Simulation summary

compound  space group  theory  result
sodium oxide  P42/mnm  LDA  calculated minimum vertical band gap 1.120 eV
Cr5Ir  P4/mmm  PBEsol  volume 11.7 Å³/atom